Simulation summary

| Formula | Space group | Case | Functional | Remark | Result |
|---|---|---|---|---|---|
| 2H-MoSe2:Sb (P63/mmc, 6.25% Se-site substitution, [Sb] = 2.0×10²¹ cm⁻³) | - | neutral dopants periodically arranged in the layered bulk, cell fixed to the undoped r2SCAN+rVV10 one, spin-orbit interaction omitted | HSE06 on r2SCAN+rVV10 geometries | this method missed its lab check | optical effective mass (undoped host with as many holes in rigid bands) 0.971 m_e; unscreened plasma energy (undoped host with as many holes in rigid bands) 1.69 eV |
| Zn4SeS3 | P-43m, cubic | substitutional manganese impurity at the zinc site (Mn_Zn), ordered alloy, chemical potentials referenced to the elemental phases | rev-vdW-DF2 with HSE06 band edges | not checked against measurements | formation energy with Fermi level in mid gap 0.52 eV; most stable charge with Fermi level in mid gap 0.00 e |
| hydroxyl-covered α-phase Al2O3(0001), terminal OH 5.1 nm⁻², bridging OH 5.1 nm⁻² | - | etch step *Al + *OH + HCl(g) → *Al-Cl + H2O(g) (HCl turning OH into H2O), 1.37 nm² slab model | RPBE//r2SCAN+rVV10 | not checked against measurements | reaction energy (from the separated reactants to the separated products) -0.28 eV; reaction energy (from the separated reactants to the adsorbed products, before desorption) -0.42 eV; desorption energy of the gaseous product 0.13 eV |
| a shorted capacitor of wurtzite Al0.67Sc0.33N (0001) between Ti-ended TiN(111) electrodes | - | 8 cation planes thick, ordered alloy with zigzag chains of the rarer cation, rock-salt TiN strained to fit the film, abrupt single-domain model, with Sc in place of all the outermost cations at its top interface, polarized away from the top interface, planes counted from the interface that the polarization points away from | r2SCAN+rVV10 | not checked against measurements; the electrode is strained by up to 5.6% | mean cation Bader charge in cation plane 1 1.71 e; mean cation Bader charge in cation plane 2 2.18 e; mean cation Bader charge in cation plane 3 2.22 e; mean cation Bader charge in cation plane 4 2.23 e; mean cation Bader charge in cation plane 5 2.23 e; mean cation Bader charge in cation plane 6 2.22 e |